compound; symmetry; theory; slope of ln(magnetic moment) vs. ln(volume); bulk modulus B [GPa]
orthorhombic Co5Ti6; Cmmm; r²SCAN; 3.18; 142
orthorhombic Ir2Mn; Pnma; r²SCAN; 1.27; 248